Simulation summary

Compound & Theory & Remark & Result \\
\hline
β-Ga$_2$O$_3$(001)/Hf$_2$Pd interface & r2SCAN with HSE06 band edges & this method failed its lab check & electron barrier 0.08 eV; hole barrier 4.11 eV \\
Pm-3m PrCd(100) on I-42d AgAlSe2(101) & r2SCAN+rVV10 & this method failed a lab check: work of separation & work of separation 2.01 J/m² \\